Q: What does PET-OMat-S+D3(BJ) (machine-learned potential) give for ordered Cd$_{0.2}$Hg$_{0.8}$Te (I$\bar{4}$m2) (+0.75% (100) biaxial strain)?
A: The ΔE vs. the undeformed cell is 0.814 meV atom⁻¹ and the average of the two in-plane principal stresses (tension taken as positive) is 0.487 GPa.

Q: What does MACE-MPA-0+D3(BJ) (machine-learned potential) give for ordered CdS$_{0.5}$Se$_{0.5}$ (P3m1) (+0.75% (11$\bar{2}$0) biaxial strain)?
A: The ΔE vs. the undeformed cell is 0.610 meV atom⁻¹ and the average of the two in-plane principal stresses (tension taken as positive) is 0.488 GPa.

Q: What does rev-vdW-DF2 give for ordered Sn$_{0.5}$Ge$_{0.5}$O (P4/nmm) (+0.75% (001) biaxial strain)?
A: The ΔE vs. the undeformed cell is 0.877 meV atom⁻¹ and the average of the two in-plane principal stresses (tension taken as positive) is 1.381 GPa.

Task: estimate the MACE-MPA-0 (machine-learned potential) result for Mo$_{3}$NbTi$_{2}$ (Cmmm) (+2.4% (001) biaxial strain).
Answer: ΔE vs. the undeformed cell 14.62 meV atom⁻¹ and average of the two in-plane principal stresses (tension taken as positive) 5.793 GPa

Q: What does PBEsol give for zinc-blende gallium antimonide (-0.8% strain applied along the [001] axis)?
A: The ΔE vs. the undeformed cell is 0.381 meV atom⁻¹ and the σ (uniaxial, tension positive) is -0.464 GPa.

Q: What does PBEsol give for tetragonal PbTiO3 (P4mm) (+1% uniaxial strain along [001])?
A: The ΔE vs. the undeformed cell is -0.055 meV atom⁻¹ and the σ (uniaxial, tension positive) is 0.130 GPa.

Q: What does Tersoff (force field) give for wurtzite beryllia (-1% (0001) biaxial strain)?
A: The ΔE vs. the undeformed cell is 2.581 meV atom⁻¹ and the average of the two in-plane principal stresses (tension taken as positive) is -5.670 GPa.

Q: What does PBE+SOC give for ordered Sn$_{0.75}$Si$_{0.25}$ (P$\bar{4}$m2) ((100) biaxial strain, ε$_{∥}$ = -4.5%, ε$_{⊥}$ = 0)?
A: The ΔE vs. the undeformed cell is 48.94 meV atom⁻¹ and the average of the two in-plane principal stresses (tension taken as positive) is -5.837 GPa.